The etch step (*O)3SiCl + HCl(g) → (*O)2SiCl2 + *OH (HCl breaking the Si-O back bond) on amorphous SiO$_2$ with a surface OH density of 4.1 nm⁻² (at the Si that starts bonded to O at 1.61, O at 1.62, O at 1.64 and Cl at 2.04 Å, whose 1.64 Å bond breaks, 1.45 nm² cell) was studied in HSE06-D3(BJ)//r²SCAN+rVV10 with a CCSD(T) cluster correction (remark: not checked against measurements; one patch of a glass that a learned potential made; one site of one small amorphous model; the reference surface relaxed to a lower form; the surface is metastable, as it has a lower form), where its E$_{ads}$ = E(surface + reactant) − E(surface) − E(reactant) equals -0.44 eV and its reaction energy from separated reactants to product equals -0.53 eV. Within r²SCAN+rVV10, the etch step (*Si)3Si• + FNO(g) → (*Si)3SiF + NO(g) (the dangling bond taking F from FNO) on Si(111):H (1 H per top Si) (1.15 nm² cell) (remark: not checked against measurements) is found to have an E$_{ads}$ = E(surface + reactant) − E(surface) − E(reactant) of -1.33 eV. The reaction NH3(g) → NH2* + H* (dissociative adsorption; NH2 goes to the Si atom and H to the C atom) at two bonded surface atoms (bare Si and bare C) on otherwise H-covered 4H-SiC(11-20) (1.07 nm² cell) was studied in r²SCAN+rVV10 (remark: not checked against measurements), where its adsorption energy before reaction, E(adsorbed) − E(separated) equals -1.55 eV and its reaction energy relative to the separated reactants equals -3.47 eV. Within RPBE//r²SCAN+rVV10, the reaction O-H* + Si2Cl6 → O-Si(SiCl3)Cl2* + HCl (first ligand exchange; SiCl3 = trichlorosilyl) on hydroxylated β-Ga$_2$O$_3$(010) surface (5.8 terminal OH nm⁻², 5.8 bridging OH nm⁻²) (1.37 nm² cell) (remark: not checked against measurements) is found to have an adsorption energy before reaction, E(adsorbed) − E(separated) of 0.99 eV, an energy of reaction between isolated reactants and isolated products of 0.54 eV, a pre-desorption reaction energy, from separated reactants to adsorbed products of 0.71 eV and an energy cost of desorbing the gaseous product from the surface of -0.17 eV. The reaction Ge2H6(g) → GeH3* + GeH3* (dissociative adsorption) at two neighbouring rebonded atoms at a step's foot (bare Ge and bare Ge) on otherwise H-terminated Si(001)-(2×1) with rebonded SB steps (4.73 nm² cell) was studied in rev-vdW-DF2//r²SCAN+rVV10 (remark: not checked against measurements), where its adsorption energy before reaction, E(adsorbed) − E(separated) equals -0.67 eV and its reaction energy relative to the separated reactants equals -2.24 eV. The etch step (*Ge)3GeH + H2O(g) → (*Ge)2GeH(OH) + *GeH (H2O breaking the Ge-Ge back bond) on Ge(111):H (1 H per top Ge) (1.25 nm² cell) was studied in rev-vdW-DF2//r²SCAN+rVV10 (remark: not checked against measurements), where its E$_{ads}$ = E(surface + reactant) − E(surface) − E(reactant) equals -0.11 eV and its reaction energy from separated reactants to product equals 0.91 eV.